First-principles data

2H-aluminum nitride, defect pair of a substitutional carbon impurity at the nitrogen site and a substitutional beryllium impurity at the aluminum site, charge +1, spin 1/2, about Cs symmetry, nucleus: N with 1 C at 1.53 Å, 1 Be at 1.68 Å and 2 Al at 2.02 Å, 1.53 Å from the atom with the most spin by PBEsol on HSE06 geometries (remark: this charge is never the stable one) => isotropic hyperfine parameter A_iso of ¹⁴N 1.22 MHz, ¹⁴N dipolar HFCC A_dip (A∥ = A_iso + 2A_dip) 6.97 MHz, ¹⁴N nuclear quadrupole coupling constant 3.85 MHz, net unpaired spin inside the atomic Voronoi polyhedron 0.133 electrons
hexagonal boron nitride, nitrogen antisite on the boron site, at the measured lattice, charge -1, spin 1/2, about Cs symmetry, nucleus: N with 1 N at 1.42 Å and 2 B at 1.43 to 1.47 Å, 1.42 Å from the atom with the most spin, mean of 2 alike by r2SCAN on HSE06 geometries (remark: a lower, rearranged state exists; in a test radical the isotropic part was over 25% off the all-electron value) => isotropic hyperfine parameter A_iso of ¹⁴N -2.93 MHz, ¹⁴N dipolar HFCC A_dip (A∥ = A_iso + 2A_dip) 1.03 MHz
alpha-gallium nitride, defect pair of a substitutional phosphorus impurity at the nitrogen site and a substitutional boron impurity at the gallium site, charge +1, spin 1/2, about Cs symmetry, nucleus: N with 1 B at 1.58 Å and 3 Ga at 2.00 to 2.09 Å, 2.87 Å from the atom with the most spin by HSE06 (remark: this charge is never the stable one) => isotropic hyperfine parameter A_iso of ¹⁴N 9.80 MHz, ¹⁴N dipolar HFCC A_dip (A∥ = A_iso + 2A_dip) 5.18 MHz, ¹⁴N nuclear quadrupole coupling constant -1.07 MHz, η 0.49, net unpaired spin inside the atomic Voronoi polyhedron 0.098 electrons, atomic s spin population ρs (PAW sphere) 0.005 electrons
β-silicon nitride, substitutional silver impurity at the silicon site, charge +1, spin 2, about Cs symmetry, nucleus: N with 2 Si at 1.71 Å and 1 Ag at 2.05 Å, 3.08 Å from the atom with the most spin by DD-PBE0 on HSE06 geometries (remark: the ground state is unsure) => isotropic hyperfine parameter A_iso of ¹⁴N 6.65 MHz, ¹⁴N dipolar HFCC A_dip (A∥ = A_iso + 2A_dip) 6.15 MHz, ¹⁴N nuclear quadrupole coupling constant 3.44 MHz, net unpaired spin inside the atomic Voronoi polyhedron 0.547 electrons
carbon (C) (space group No. 227), defect pair of a substitutional oxygen dopant and a substitutional nitrogen dopant, charge 0, spin 1/2, about Cs symmetry, nucleus: N with 3 C at 1.44 to 1.46 Å, part of the defect, 2.98 Å from the atom with the most spin by r2SCAN on HSE06 geometries (remark: in a test radical the isotropic part was over 25% off the all-electron value) => isotropic hyperfine parameter A_iso of ¹⁴N 3.73 MHz, ¹⁴N dipolar HFCC A_dip (A∥ = A_iso + 2A_dip) 0.47 MHz
HZO (HfZrO4) (space group No. 7), defect pair of a substitutional nitrogen impurity at the oxygen site and a substitutional nitrogen impurity at the oxygen site, polar orthorhombic phase, Hf and Zr in alternate (001) planes, charge +1, spin 1/2, on the O site with 1 Hf and 2 Zr at a mean 2.11 Å and the O site with 1 Hf and 2 Zr at a mean 2.11 Å, about C1 symmetry, nucleus: N with 1 N at 1.36 Å, 1 Zr at 2.06 Å and 1 Hf at 2.16 Å, part of the defect and with the most spin by HSE06 => isotropic hyperfine parameter A_iso of ¹⁴N 19.7 MHz, ¹⁴N dipolar HFCC A_dip (A∥ = A_iso + 2A_dip) 27.7 MHz, ¹⁴N nuclear quadrupole coupling constant -4.34 MHz, η 0.24, net unpaired spin inside the atomic Voronoi polyhedron 0.552 electrons, atomic s spin population ρs (PAW sphere) 0.014 electrons
sinoite (disilicon dinitride oxide), substitutional chromium impurity at the silicon site, charge 0, spin 1, about C1 symmetry, nucleus: N with 2 Si at 1.71 to 1.72 Å and 1 Cr at 1.82 Å, 1.82 Å from the atom with the most spin by r2SCAN on HSE06 geometries (remark: in a test radical the isotropic part was over 25% off the all-electron value) => isotropic hyperfine parameter A_iso of ¹⁴N -4.30 MHz, ¹⁴N dipolar HFCC A_dip (A∥ = A_iso + 2A_dip) -0.51 MHz
diamond-cubic Ge (space group Fd-3m), C on Ge's site next to N on Ge's site, at the measured lattice, charge 0, spin 1/2, about C3v symmetry, nucleus: N with 3 Ge at 1.94 to 1.95 Å, part of the defect, 3.61 Å from the atom with the most spin by HSE06 => isotropic hyperfine parameter A_iso of ¹⁴N 3.91 MHz, ¹⁴N dipolar HFCC A_dip (A∥ = A_iso + 2A_dip) 0.31 MHz, ¹⁴N nuclear quadrupole coupling constant -4.71 MHz, η 0.00, net unpaired spin inside the atomic Voronoi polyhedron 0.009 electrons, atomic s spin population ρs (PAW sphere) 0.001 electrons